At the GGA-PBE level, a neutral missing nitrogen atom (VN) (next to 3 Sc and 3 Y) in trigonal AlScYN₃ (P3m1, No. 156) (calculated in a cell of 24 atoms) shows a mean outward shift of the defect site's first shell of neighbours of 0.049 Å and a largest shift of a host atom of 0.066 Å.

At the GGA-PBEsol level, a neutral Ga vacancy in hexagonal InGaO3 (P63/mmc) (30-atom cell) shows a mean outward shift of the defect site's first shell of neighbours of 0.111 Å and a largest shift of a host atom of 0.119 Å.

According to GGA-PBE, a neutral Sn-on-Si antisite (next to 2 Ge, 1 Si and 1 Sn) in SnGeSi (Pm) (24-atom cell) has a mean outward shift of the defect site's first shell of neighbours of 0.172 Å and a largest shift of a host atom of 0.200 Å.

At the GGA-PBEsol level, a neutral antimony antisite on the gold site (SbAu) (next to 9 Au and 3 Sb) in rhombohedral Au₅Sb (R32, No. 155) (calculated in a cell of 24 atoms) shows a mean outward shift of the defect site's first shell of neighbours of 0.061 Å and a largest shift of a host atom of 0.311 Å.

At the r²SCAN level, a neutral Zn-on-Mg antisite in Mg2HgZnO4 (P4/mmm) (32-atom cell) shows a mean outward shift of the defect site's first shell of neighbours of 0.015 Å and a largest shift of a host atom of 0.184 Å.

At the r²SCAN level, a neutral Th vacancy in ThSi (P63/mmc) (32-atom cell) shows a mean outward shift of the defect site's first shell of neighbours of 0.096 Å and a largest shift of a host atom of 0.148 Å.

At the GGA-PBEsol level, a neutral missing indium atom (VIn) (6-fold site) in inverse spinel In₂CdO₄ (Imma, No. 74) (calculated in a cell of 28 atoms) shows a mean outward shift of the defect site's first shell of neighbours of 0.212 Å and a largest shift of a host atom of 0.242 Å.

According to PBE+D3(BJ), a neutral W vacancy in WMoS4 (R3m) (24-atom cell) has a mean outward shift of the defect site's first shell of neighbours of -0.003 Å and a largest shift of a host atom of 0.080 Å.

According to rev-vdW-DF2, a neutral Te vacancy (next to 3 Mo) in MoTaTe4 (P-6m2) (24-atom cell) has a mean outward shift of the defect site's first shell of neighbours of -0.052 Å and a largest shift of a host atom of 0.088 Å.

At the GGA-PBE level, a neutral missing scandium atom (VSc) in trigonal InSc₂N₃ (P-3m1, No. 164) (calculated in a cell of 24 atoms) shows a mean outward shift of the defect site's first shell of neighbours of 0.134 Å and a largest shift of a host atom of 0.136 Å.

At the GGA-PBE level, a neutral missing silicon atom (VSi) (site 1 of 3) in trigonal TaSiC₂ (P3m1, No. 156) (calculated in a cell of 36 atoms) shows a mean outward shift of the defect site's first shell of neighbours of 0.359 Å and a largest shift of a host atom of 0.430 Å.

At the rev-vdW-DF2 level, a neutral missing molybdenum atom (VMo) (site 1 of 3) in orthorhombic ordered W₀.₂₅Mo₀.₇₅Te₂ (Pmm2, No. 25) (calculated in a cell of 24 atoms) shows a mean outward shift of the defect site's first shell of neighbours of -0.071 Å and a largest shift of a host atom of 0.086 Å.

At the r²SCAN level, a neutral missing cadmium atom (VCd) (site 2 of 2) in rhombohedral SnCd₂GeO₆ (R3, No. 146) (calculated in a cell of 40 atoms) shows a mean outward shift of the defect site's first shell of neighbours of 0.115 Å and a largest shift of a host atom of 0.150 Å.

According to r²SCAN, a neutral missing carbon atom (VC) in rhombohedral NbTiC₂ (R-3m, No. 166) (calculated in a cell of 28 atoms) has a mean outward shift of the defect site's first shell of neighbours of 0.097 Å and a largest shift of a host atom of 0.110 Å.

According to GGA-PBE, a neutral missing gallium atom (VGa) in CuAu-type In₀.₅Ga₀.₅P (calculated in a cell of 32 atoms) has a mean outward shift of the defect site's first shell of neighbours of -0.119 Å and a largest shift of a host atom of 0.163 Å.

According to GGA-PBE, a neutral missing nitrogen atom (VN) (site 1 of 8) in trigonal ordered In₀.₅Al₀.₅N (P3m1, No. 156) (calculated in a cell of 48 atoms) has a mean outward shift of the defect site's first shell of neighbours of 0.106 Å and a largest shift of a host atom of 0.169 Å.

At the r²SCAN level, a neutral Ge-on-Si antisite (site 4 of 5) in Ta2W2Ge3Si5 (Pm) (24-atom cell) shows a mean outward shift of the defect site's first shell of neighbours of 0.022 Å and a largest shift of a host atom of 0.030 Å.

At the GGA-PBEsol level, a neutral missing silicon atom (VSi) (site 4 of 4) in monoclinic GeSi₂N₄ (Pm, No. 6) (calculated in a cell of 28 atoms) shows a mean outward shift of the defect site's first shell of neighbours of 0.159 Å and a largest shift of a host atom of 0.200 Å.

According to GGA-PBE, a neutral molybdenum antisite on the tungsten site (MoW) in tetragonal ordered W₀.₅Mo₀.₅O₃ (P4mm, No. 99) (calculated in a cell of 32 atoms) has a mean outward shift of the defect site's first shell of neighbours of -0.006 Å and a largest shift of a host atom of 0.014 Å.

According to GGA-PBE, a neutral missing phosphorus atom (VP) (site 5 of 6) in triclinic Ga₅InP₆ (P1, No. 1) (calculated in a cell of 24 atoms) has a mean outward shift of the defect site's first shell of neighbours of -0.169 Å and a largest shift of a host atom of 0.610 Å.

According to DFT-LDA, a neutral arsenic antisite on the phosphorus site (AsP) in rhombohedral ZnSiPAs (R3m, No. 160) (calculated in a cell of 28 atoms) has a mean outward shift of the defect site's first shell of neighbours of 0.071 Å and a largest shift of a host atom of 0.084 Å.

At the GGA-PBEsol level, a neutral vanadium antisite on the arsenic site in trigonal V₃As₂Se₃ (P31m, No. 157) (calculated in a cell of 24 atoms) (remark: doubtful) shows a mean outward shift of the defect site's first shell of neighbours of 0.331 Å and a largest shift of a host atom of 0.536 Å.

According to r²SCAN, a neutral O vacancy in ZrSiO (P4/nmm) (24-atom cell) has a mean outward shift of the defect site's first shell of neighbours of 0.026 Å and a largest shift of a host atom of 0.074 Å.

At the GGA-PBE level, a neutral N vacancy (site 7 of 8) in Sn2Ge3SiN8 (Pm) (28-atom cell) shows a mean outward shift of the defect site's first shell of neighbours of -0.106 Å and a largest shift of a host atom of 0.159 Å.

At the GGA-PBE level, a neutral missing titanium atom (VTi) in tetragonal Ti₄H₅ (P-42m, No. 111) (calculated in a cell of 36 atoms) shows a mean outward shift of the defect site's first shell of neighbours of -0.129 Å and a largest shift of a host atom of 0.236 Å.

At the GGA-PBE level, a neutral missing cobalt atom (VCo) in orthorhombic NiCoSi₄ (Fddd, No. 70) (calculated in a cell of 24 atoms) shows a mean outward shift of the defect site's first shell of neighbours of -0.080 Å and a largest shift of a host atom of 0.106 Å.

According to GGA-PBEsol, a neutral missing germanium atom (VGe) in cubic Mn₃Ge (Pm-3m, No. 221) (calculated in a cell of 32 atoms) has a mean outward shift of the defect site's first shell of neighbours of -0.074 Å and a largest shift of a host atom of 0.074 Å.

At the PBE+D3(BJ) level, a neutral Ga-on-In antisite in InGaS2 (P-6m2) (32-atom cell) shows a mean outward shift of the defect site's first shell of neighbours of -0.133 Å and a largest shift of a host atom of 0.193 Å.

According to GGA-PBEsol, a neutral missing indium atom (VIn) (site 1 of 2) in trigonal AlIn₂Sb₃ (P3m1, No. 156) (calculated in a cell of 24 atoms) has a mean outward shift of the defect site's first shell of neighbours of -0.457 Å and a largest shift of a host atom of 0.513 Å.

At the r²SCAN level, a neutral missing germanium atom (VGe) in cubic Si₄GeC₃ (P-43m, No. 215) (calculated in a cell of 32 atoms) shows a mean outward shift of the defect site's first shell of neighbours of -0.085 Å and a largest shift of a host atom of 0.085 Å.

According to GGA-PBEsol, a neutral missing palladium atom (VPd) in tetragonal Pd₂CaSi₂ (I4/mmm, No. 139) (calculated in a cell of 25 atoms) has a mean outward shift of the defect site's first shell of neighbours of -0.092 Å and a largest shift of a host atom of 0.102 Å.

According to r²SCAN, a neutral silicon antisite on the carbon site (SiC) (next to 4 Si) in trigonal WSiC₂ (P3m1, No. 156) (calculated in a cell of 32 atoms) has a mean outward shift of the defect site's first shell of neighbours of 0.300 Å and a largest shift of a host atom of 0.568 Å.